First-principles data

When dyscrasite (Ag3Sb) [Pmm2] (+1% biaxial strain in the (001) plane) is calculated with DFT-PBEsol, the longest Sb bond length in the first coordination shell is 3.184 Å and the out-of-plane strain ε⊥ for the (001) orientation is -1.248 %.
When orthorhombic Ga6AlSb7 [Imm2] (-0.5% biaxial strain in the (001) plane) is calculated with DFT (r2SCAN), the longest Sb bond length in the first coordination shell is 2.669 Å and the out-of-plane strain ε⊥ for the (001) orientation is 0.439 %.
When orthorhombic FeSbO4 [Cmmm] is calculated with DFT (r2SCAN), the longest Sb bond length in the first coordination shell is 2.011 Å.